Calculated properties

Compound, Space group, System, Theory, Remark, Result
hexagonal Co₂Fe₃Dy, P6/mmm, compare: mixture, DFT-LDA, 4f levels left out, V0 (LDA) 12.64 Å³ per atom; formation energy in the local density approximation -0.005 eV per atom
monoclinic Zn₂GeN₂, Pc, -, r2SCAN meta-GGA, -, formation energy -0.11 eV per atom